CuZn2(BC4N4)3(CN)4 (space group No. 8) by r2SCAN+rVV10 → bulk modulus B0 21 GPa
ScAlB4 (space group No. 191) by r2SCAN+rVV10 → bulk modulus B0 201 GPa
NiMnV4O12 (space group No. 2) by r2SCAN+U → bulk modulus B0 72 GPa
Pd3Se4 (space group No. 166) by DFT (r2SCAN) → bulk modulus B0 27 GPa
fcc calcium by r2SCAN+rVV10 → bulk modulus B0 18 GPa [observed: bulk modulus 17.6 GPa]
Cs3CoBr5 (space group No. 140) by r2SCAN+rVV10 → bulk modulus B0 14 GPa
VMo3B4 (space group No. 38) by DFT (r2SCAN) → bulk modulus B0 316 GPa
SrBe2As2 (space group No. 139) by r2SCAN+rVV10 → bulk modulus B0 68 GPa
Pd5Te6 (space group No. 12) by r2SCAN+rVV10 → bulk modulus B0 65 GPa
SrTi2Nb2O6 (space group No. 123) by DFT (r2SCAN) → bulk modulus B0 196 GPa
gadolinium nickelate (GdNiO3) (space group No. 62) by r2SCAN+U → bulk modulus B0 184 GPa
In5As3S3 (space group No. 8) by r2SCAN+rVV10 → bulk modulus B0 39 GPa